Calculated properties

A substitutional sulfur impurity at the arsenic site (S_As) in In2AlAs2Sb (space group I-4m2) (1-in-10 replacement) was studied in r2SCAN meta-GGA, where its calculated max. energy gap near E_F equals 0.315 eV and its calculated HOMO-LUMO gap equals 0.000 eV.